Calculated properties

formula	space group	method	Bader partial charge averaged over Ba sites [e]	Bader partial charge averaged over Y sites [e]	Bader partial charge averaged over Zn sites [e]	Bader partial charge averaged over Ge sites [e]
trigonal BaYZn2Ge2	#164	r2SCAN meta-GGA	1.20	1.70	-0.26	-1.19